Calculations on CuAu(101) deposited on WB(112) with r2SCAN+rVV10 yield a work of separation of 2.96 J/m², a work of adhesion (at most twice the metal's surface energy) of 2.81 J/m², a contact angle of 0 degrees and a spacing of 1.87 Å.
Calculations on monoclinic Bi2Se3O10(100) deposited on tetragonal HfO2(100) with r2SCAN+rVV10 yield a work of separation of 0.99 J/m², a shortest distance across of 1.79 Å and an interface dipole of 1.97 eV.
With r2SCAN+rVV10, we obtain for tetragonal TeO2(100) deposited on tetragonal La2O2Te(101) a work of separation of 0.92 J/m², a shortest distance across of 1.88 Å and an interface dipole of 1.20 eV.
Calculations on tetragonal MoSi2(001) deposited on cubic Fe(100) with r2SCAN+rVV10 yield a work of separation of 4.17 J/m², a shortest distance across of 2.23 Å and a contact potential of 0.77 eV.
With r2SCAN+rVV10, we obtain for D03 Fe3Si(111) deposited on rhombohedral Bi2Te3(0001) (remark: this method failed a lab check: work of separation) a work of separation of 2.19 J/m².
With r2SCAN+rVV10, we obtain for Pm-3n W(100) on Cmcm ZrSi2(010) a work of separation of 5.63 J/m², a shortest distance across of 2.53 Å and a contact potential of -0.54 eV.
With r2SCAN+rVV10, we obtain for Pm-3m NbRh3(110) on Pm-3m Ca3PN(110) (remark: this method failed a lab check: work of separation) a work of separation of 2.30 J/m².
With r2SCAN+rVV10, we obtain for Rh(001) deposited on SnO2(101) (remark: this method failed a lab check: a work of adhesion's change between two substrates) a work of separation of 2.30 J/m², a work of adhesion (at most twice the metal's surface energy) of 2.30 J/m² and a contact angle of 105 degrees.